First-principles data

We ran GGA-PBEsol on Nb2ZnCdS7 in No. 5 and found that its minimum first-shell distance around S is 2.199 Å and its maximum distance from S to its first-shell neighbors is 2.594 Å.

When Sb4S3Te3 in No. 12 is calculated with PBE+D3(BJ), the minimum first-shell distance around S is 2.598 Å and the maximum distance from S to its first-shell neighbors is 3.100 Å.